First-principles data

Q: What does RPBE//rev-vdW-DF2 give for surface Ni(CO)4 splitting into Ni(CO)3 and CO, all adsorbed, on Al/Ni-terminated NiAl(110) precovered with 2.1 C2H5 per nm² (0.94 nm² cell) (remark: the clean surface was searched harder than the layer; no saddle was found on the path; the clean surface's value is doubtful; the top lies below the separated reactants or products)?
A: The coverage-induced shift of the proposed path's energy maximum (vs. clean surface, gas-phase reference) is 0.48 eV.

Task: estimate the r2SCAN+rVV10//rev-vdW-DF2 result for SiH2Cl2(ad) → SiHCl2(ad) + H(ad) on RuSi(110) (CsCl prototype, Ru/Si-terminated) with Ru precoverage 16.5 nm⁻² (0.97 nm² cell) (remark: the same calculation in rev-vdW-DF2 missed its lab check on clean surfaces' barriers; the surface itself rearranges; the program warned about an electronic state; no saddle was found on the path; it binds differently on the clean surface; further bonds break past the saddle).
Answer: coverage-induced shift of the proposed path's energy maximum (vs. clean surface, gas-phase reference) 0.45 eV

Q: What does r2SCAN+rVV10//rev-vdW-DF2 give for the reaction Mo((CH3)3CN)2(N(CH3)2)2* → Mo((CH3)3CN)2(N(CH3)2)* + N(CH3)2* on Si-terminated tetragonal MoSi2(112) precovered with 3.6 I per nm² (1.65 nm² cell) (remark: the same calculation in rev-vdW-DF2 missed its lab check on clean surfaces' barriers; the clean surface was searched harder than the layer; no saddle was found on the path; it binds differently on the clean surface)?
A: The coverage-induced shift of the proposed path's energy maximum (vs. clean surface, gas-phase reference) is 1.00 eV.

Q: What does r2SCAN+rVV10//rev-vdW-DF2 give for the reaction Pt(CH3)2(CO)2* → Pt(CH3)2(CO)* + CO* on Si-terminated PtSi(011) (axes b < a < c) precovered with 5.7 I per nm² (1.58 nm² cell) (remark: the same calculation in rev-vdW-DF2 missed its lab check on clean surfaces' barriers; the barrier may be too high, as the path starts above the reactants' lowest state; no saddle was found on the path; it binds differently on the clean surface)?
A: The coverage-induced shift of the proposed path's energy maximum (vs. clean surface, gas-phase reference) is 1.70 eV.